First-principles data

Calculations on a Si_Al center in Al1 Mo1 Nb1 Ti1 (P4mm) (on 1 of 8 sublattice sites) with HSE06 hybrid DFT yield a substitutional energy of -0.4 eV.

With HSE06 hybrid DFT, we obtain for a slab model of the (110) surface of ordered Sr1.5Ca0.5Zn (approximately 8 Å thick, with Cd on the outermost Ca sites) a mean density of states in a window of roughly ±0.2 eV centred on E_F of 0.712 states/eV per atom.

Calculations on FePtO3 (Cmmm) with r2SCAN meta-GGA yield a density ρ of 9.120 g/cm^3, an average nearest-neighbor distance ⟨d_NN⟩ of 1.951 angstrom, an a of 6.903 angstrom, a cell parameter along the b axis of 9.913 angstrom, a lattice parameter c of 3.182 angstrom and a mean separation ⟨d⟩ between iron and its 4 closest neighbors of 1.988 angstrom.

Calculations on the (001) Ba2 Li3 N4 Ta1 surface (C2/c) (t_film = 14.4 Å) with MACE-MPA-0 (machine-learned potential) yield a surface energy of 0.6 J/m².

Calculations on a neutral Vac_Ti center (4-fold site) in C1 Si1 Ti1 V1 (Pmm2) (periodic cell with 32 atoms) with r2SCAN meta-GGA yield a mean density of states in a window of roughly ±0.4 eV centred on E_F of 0.593 states/eV per atom.

With HISS, we obtain for the (101) Al4 Cu1 Mo1 surface (P4/mmm) (t_film = 10.1 Å) a work function Φ of 4.4 eV.

Calculations on Co1 Cr2 (I4/mmm) with r2SCAN meta-GGA yield a mean density of states in a window of roughly ±0.2 eV centred on E_F of 0.654 states/eV per atom and an average band velocity magnitude at E_F of 3.658 10⁵ m/s.

With GGA-PBEsol, we obtain for ordered In0.8Ga0.2Te0.6Se0.4 (R3m) (remark: doubtful) a mean density of states in a window of roughly ±0.2 eV centred on E_F of 0.390 states/eV per atom.

With GGA-PBEsol, we obtain for ZnSnO3 (Pnc2) a hole effective mass (harmonic mean over directions) of 1.545 mₑ, a G_H of 62.10 GPa, an E_VRH of 166.3 GPa, a Hill-averaged Poisson ratio of 0.339 and a longitudinal acoustic velocity (polycrystalline average) of 6.047 km s⁻¹.

With r2SCAN meta-GGA, we obtain for a neutral Si vacancy in BaCuSi2O6 (I4/mmm) (40-atom cell) an average outward displacement of the defect's nearest neighbors of 0.584 angstrom and a largest atomic shift in the host crystal of 1.050 angstrom.

With r2SCAN meta-GGA, we obtain for In substituting for Al in HfTi2Al4 (I4/mmm) (1 in 16) a substitutional energy of 0.6 eV.

Calculations on Rh7Co2 (P-31m) with r2SCAN meta-GGA (remark: not the ground state) yield a magnetic moment of 0.8 μB/atom.